Within r2SCAN+rVV10, the reaction HfCp2Cl2 → C10H9Cl2Hf* + H* (by C-H scission; HfCp2Cl2 = dichlorobis(cyclopentadienyl)hafnium) on clean Co(0001) (0.84 nm² supercell) (remark: this method missed its lab check on barriers; crowded by its periodic images; the adsorbed molecule has a nearly broken bond) is found to have a barrier height measured from the adsorbed state of 0.66 eV.
Within rev-vdW-DF2//r2SCAN+rVV10, the reaction F* + MoOCl4 → Cl* + MoOFCl3 on F-terminated amorphous HfO2 (6.7 F nm⁻²) (1.19 nm² supercell) (remark: r2SCAN+rVV10 missed its lab check on barriers; one patch of a glass that a learned potential made; the slab has a lower form) is found to have a barrier height measured from the adsorbed state of 1.05 eV and an apparent barrier (transition state vs. separated reactants) of -0.23 eV.
Within RPBE//r2SCAN+rVV10, the reaction C7H5O2* → C7H5O* + O* at a full inhibitor layer of benzoic acid (bound by PhCOOH → C7H5O2* + ½ H2; 5.6 per nm²) on bare TiN(100) slab (1.78 nm² supercell) (remark: r2SCAN+rVV10 missed its lab check on layers' densities and losses) is found to have an activation barrier of 2.92 eV.
The reaction Ru(tmm)(CO)3 → Ru(tmm)(CO)2* + CO (Ru(tmm)(CO)3 = tricarbonyl(trimethylenemethane)ruthenium) on (2×1)-reconstructed Si(100) with each dimer capped by one OH and one H (OH groups all on the same side of the row) (1.18 nm² supercell) was studied in ωB97M-V//r2SCAN+rVV10 (remark: r2SCAN+rVV10 missed its lab check on barriers), where its barrier height measured from the adsorbed state equals 1.70 eV and its apparent barrier (transition state vs. separated reactants) equals 1.10 eV.
Within ωB97M-V//r2SCAN+rVV10, the reaction Ru(chd)(CO)2* + H2 → Ru(chd)(CO)2(H2) (which leaves the surface) on β-Si3N4(0001) with 6.0 OH and 6.0 NH per nm², carrying the product of Ru(chd)(CO)3 → Ru(chd)(CO)2* + CO (1.50 nm² cell) (remark: not checked against measurements; the reference surface relaxed to a lower form; the slab has a lower form) is found to have a barrier height measured from the adsorbed state of 0.43 eV, an apparent barrier (transition state vs. separated reactants) of 0.33 eV, a ΔE_rxn (separated reactants → adsorbed products) of -0.36 eV, a reaction energy between isolated reactants and isolated products of 0.27 eV and a reaction energy for desorption of the gaseous product of 0.62 eV.
Within ωB97M-V//r2SCAN+rVV10, the reaction MoOF3* + H2 → MoHF3(OH)* on amorphous Al2O3 with 7.2 OH per square nanometre, following O-H* + MoOF4 → O-MoOF3* + HF (1.11 nm² supercell) (remark: not checked against measurements; a lower path may exist; one patch of a glass that a learned potential made; the slab has a lower form) is found to have a barrier height measured from the adsorbed state of 2.26 eV and an apparent barrier (transition state vs. separated reactants) of 2.14 eV.
The reaction Co(CO)2* + H2 → CoH(CO)2* + H* (with that H on an atom that held the fragment) on methylated amorphous SiO2 (a model of SiOCH), with 2.8 Si-CH3 and 1.4 OH per nm², carrying the product of O-H* + CoCp(CO)2 → O-Co(CO)2* + CpH (1.45 nm² supercell) was studied in r2SCAN+rVV10 (remark: not checked against measurements; one patch of a glass that a learned potential made; the slab may have a lower form), where its barrier height measured from the adsorbed state equals 0.47 eV.
Within optB88-vdW//r2SCAN+rVV10, the reaction RuCp2 → C10H9Ru* + H* (by C-H scission, on the surface's metal atoms; RuCp2 = bis(cyclopentadienyl)ruthenium) on (110)-oriented Mo with a (2×1) superstructure of O in threefold hollows (one O per two surface Mo atoms) (1.12 nm² supercell) (remark: r2SCAN+rVV10 missed its lab check on barriers) is found to have a barrier height measured from the adsorbed state of 0.85 eV and an apparent barrier (transition state vs. separated reactants) of 0.04 eV.
The reaction Ru(EtCp)* + H2 → RuH* + EtCpH on AlN(0001), with NH2 on three in four of the top Al atoms and NH3 on the rest, carrying the product of N-H* + Ru(EtCp)(dmpd) → N-Ru(EtCp)* + Hdmpd (1.00 nm² supercell) was studied in HSE06-D3(BJ)//r2SCAN+rVV10 (remark: not checked against measurements; a lower path may exist; a structure isn't fully relaxed; the polar slab has an unscreened field; the precursor's own reaction is doubtful; the saddle covers only part of the step; the saddle may be that of another motion), where its barrier height measured from the adsorbed state equals 2.12 eV and its apparent barrier (transition state vs. separated reactants) equals 1.98 eV.
The reaction C4H10O3P* + H2O → BuPO3H2 + OH* at a full inhibitor layer of butylphosphonic acid (bound by BuPO3H2 + OH* → PC4H10O3* + H2O; 1.4 per nm²) on amorphous WO3 surface bearing 4.1 OH groups per square nanometer, a model of the native oxide on W metal (1.46 nm² supercell) was studied in rev-vdW-DF2//r2SCAN+rVV10 (remark: r2SCAN+rVV10 missed its lab check on layers' densities and losses; an approximate top, which may be no true saddle; an unconfirmed saddle; one patch of a glass that a learned potential made), where its barrier height measured from the adsorbed state equals 1.85 eV and its apparent barrier (transition state vs. separated reactants) equals 1.26 eV.
Within rev-vdW-DF2//r2SCAN+rVV10, the reaction Cu(dmap)2 → Cu(dmap)* + dmap* (Cu(dmap)2 = bis(1-dimethylamino-2-propoxo)copper) on clean Cu(111) (1.48 nm² supercell) (remark: r2SCAN+rVV10 missed its lab check on barriers; a higher saddle may lie on the way; a lower, reacted state exists) is found to have a barrier height measured from the adsorbed state of 0.53 eV.
The reaction C2H3O2* + H2 → AcOH + H* at a full inhibitor layer of acetic acid (bound by AcOH → C2H3O2* + ½ H2; 5.2 per nm²) on clean distorted cubic-phase TaN(100) (1.54 nm² supercell) was studied in r2SCAN+rVV10 (remark: this method missed its lab check on layers' densities and losses; a structure isn't fully relaxed; the ideal slab's distortion is peculiar to this cell; the top comes before the co-reactant splits), where its barrier height measured from the adsorbed state equals 1.23 eV and its apparent barrier (transition state vs. separated reactants) equals 1.16 eV.
The reaction Ru(acac)2(CO)2 → Ru(acac)(CO)2* + acac* (Ru(acac)2(CO)2 = bis(acetylacetonato)dicarbonylruthenium) on amorphous TiO2 with 4.1 OH per nm² (1.46 nm² cell) was studied in rev-vdW-DF2//r2SCAN+rVV10 (remark: r2SCAN+rVV10 missed its lab check on barriers; a lower, reacted state exists; one patch of a glass that a learned potential made; the saddle may be that of another motion), where its barrier height measured from the adsorbed state equals 0.74 eV.
The reaction Hf(NMe2)4 → Hf(NMe2)3* + NMe2* (Hf(NMe2)4 = tetrakis(dimethylamido)hafnium) at a full inhibitor layer of (dimethylamino)trimethylsilane (bound by SiMe3(NMe2) → SiC5H14N* + ½ H2; 2.2 per nm²) on clean Ru(10-10) (0.92 nm² supercell) was studied in rev-vdW-DF2//r2SCAN+rVV10 (remark: not checked against measurements; an unconfirmed saddle; crowded by its periodic images; its electronic state is in doubt; r2SCAN+rVV10's magnetism here may be an artefact; the inhibitors move aside, over an unknown barrier), where its barrier height measured from the adsorbed state equals 2.31 eV.
The reaction Si-H* + Hf(NEtMe)4 → Si-Hf(NEtMe)3* + HNEtMe (Hf(NEtMe)4 = tetrakis(ethylmethylamido)hafnium) on Si0.5Ge0.5(100)-2×1 surface with one hydrogen atom bonded to each end of every dimer (1.22 nm² supercell) was studied in HSE06-D3(BJ)//r2SCAN+rVV10 (remark: r2SCAN+rVV10 missed its lab check on barriers; crowded by its periodic images; one random arrangement of the alloy), where its barrier height measured from the adsorbed state equals 0.58 eV.